Within DFT-LDA, (Al, N)-codoped rock-salt MgO (2 Al replacing Mg, 2 N replacing O, 16 formula units) (lowest arrangement found, stress-free, space group Fmmm) (remark: not checked against measurements) is found to have a computed E$_{gap}$ of 3.85 eV.
Ca/Zr co-substituted wurtzite AlN with cation-site fractions of 16.7% Ca and 16.7% Zr ((0001) film at +3% biaxial strain, one quasi-random Al32Ca8Zr8N48 cell, uniform polarization reversal through the layered hexagonal structure) was studied in HSE06 on r2SCAN+rVV10 geometries, where its computed E$_{gap}$ (at the transition state) equals 1.62 eV.
Al,Ta co-doped antipolar orthorhombic Pbca HfO$_{2}$ with 6.25% Al and 6.25% Ta on the cation sites (clamped to the polar phase's (001) plane at -2% biaxial strain, in its own lowest orientation, one quasi-random Hf28Al2Ta2O64 cell) was studied in HSE06 on r2SCAN+rVV10 geometries (remark: not checked against measurements), where its computed E$_{gap}$ (counting any defect levels) equals 5.27 eV.
lanthanum- and niobium-codoped HfO$_{2}$, space group Pbcn (No. 60), cation-site fractions 6.25% La and 6.25% Nb (clamped to the polar phase's (001) plane at -2% biaxial strain, in its own lowest orientation, one quasi-random Hf28La2Nb2O64 cell) was studied in r2SCAN meta-GGA (remark: not checked against measurements), where its computed E$_{gap}$ (counting any defect levels) equals 3.99 eV.
the P21/c monoclinic phase of ZrO$_{2}$ with Y dopants on 9.38% of cation sites and V co-dopants on 9.38% (stress-free, one quasi-random Zr26Y3V3O64 cell) was studied in HSE06 on r2SCAN+rVV10 geometries (remark: not checked against measurements), where its computed E$_{gap}$ (counting any defect levels) equals 3.49 eV.
Within r2SCAN meta-GGA, rock salt ZnO with S on 8.33% of the anion sites (stress-free, Zn48O44S4 cell) (remark: the same calculation in HSE06 missed its lab check) is found to have a computed E$_{gap}$ (counting any defect levels) of 1.33 eV.
Within r2SCAN+rVV10, a 3-layer stack of α-In2Se3-type Ga2Se3 (fourfold side down) in AbBcA BaAcB AbBcA stacking (sites lettered from the bottom, anions in capitals) (remark: not checked against measurements; rough, as the gap is nearly or fully closed) is found to have a computed E$_{gap}$ of 0.02 eV.
GdScO$_{3}$ with the perovskite structure ((111) film at +2% biaxial strain, space group P21/c) was studied in DFT-LDA (remark: not checked against measurements; 4f levels left out), where its computed E$_{gap}$ equals 4.50 eV.
cerium-doped, cation-deficient Zn$_{0.67}$Mg$_{0.33}$O, hexagonal BN-like polymorph with planarity enforced, 2.08% dopant and 2.08% compensating vacancies on cation sites (stress-free, one quasi-random Zn30Mg16CeO48 cell) was studied in HSE06 on r2SCAN+rVV10 geometries (remark: this method missed its lab check), where its computed E$_{gap}$ (counting any defect levels) equals 3.17 eV.
zinc- and antimony-doped TiO$_{2}$ anatase (1 Zn and 2 Sb in place of titanium in 16 formula units) (lowest arrangement found, stress-free, space group C2) was studied in DD-PBE0 on r2SCAN+rVV10 geometries (remark: not checked against measurements), where its computed E$_{gap}$ equals 3.75 eV.
Zn/Hf co-substituted wurtzite AlN with cation-site fractions of 16.7% Zn and 16.7% Hf ((0001) film at +2% biaxial strain, one quasi-random Al32Zn8Hf8N48 cell, lowest unconstrained path found for polarization reversal in 48 formula units) was studied in HSE06 on r2SCAN+rVV10 geometries, where its computed E$_{gap}$ (at the transition state) equals 3.20 eV.
neodymium-doped ZrO$_{2}$, antipolar orthorhombic phase (Pbca), 6.25% of cation sites doped, 1.56% of oxygen sites vacant as compensation (clamped to the polar phase's (111) plane at +2% biaxial strain, in its own lowest orientation, one quasi-random Zr30Nd2O63 cell) was studied in HSE06 on r2SCAN+rVV10 geometries (remark: not checked against measurements; 4f levels left out), where its computed E$_{gap}$ (counting any defect levels) equals 5.21 eV.